1. Ce$_{3}$RhPt$_{2}$InPb$_{2}$ (Amm2): r2SCAN electrons per atom (filled shells, Pb 6s) 1.5, band centre from the Fermi level (filled shells, Pb 6s) -8.95 eV, electrons per atom (filled shells, Pb 6p) 2.6, band centre from the Fermi level (filled shells, Pb 6p) -2.54 eV
2. Mg$_{4}$PdGa$_{3}$ (Pmm2): r2SCAN mean Bader basin volume (Mg) 6.8 Å³, mean Bader basin volume (Pd) 31.1 Å³, mean Bader basin volume (Ga) 29.1 Å³
3. Sr$_{2}$NbO$_{4}$ (I4/mmm): r2SCAN colour CIELAB (L*) 31, colour CIELAB (a*) -4, colour CIELAB (b*) -5, colour CIELAB (C*) 6
4. dihafnium silicide (P$\bar{6}$2m): r2SCAN states at the Fermi level per eV per atom of its element (Hf 5d) 0.44, states at the Fermi level per eV per atom of its element (Si 3p) 0.079